Calculated properties

compound, symmetry, theory, result
ordered InP0.25As0.75, "Amm2, orthorhombic", DFT (r2SCAN), compression modulus 60 GPa
C2 Si1 Ta1, "P6_3mc, hexagonal", DFT (LDA), formation energy 0.1 eV atom⁻¹
B2 La1 O6 Sc1, "R-3, rhombohedral", DFT (r2SCAN), theoretical density 4.227 g cm⁻³; mean nearest-neighbour (NN) spacing 1.561 Å; a-axis length 4.983 Å; cell parameter along the c axis 16.52 Å; O-site bond distance averaged over the first neighbor shell 1.378 Å
Sn2 Ta1 Te6, "P-3m1, trigonal", DFT (LDA), mean density of states in a window of roughly ±0.2 eV centred on E_F 0.657 states/eV per atom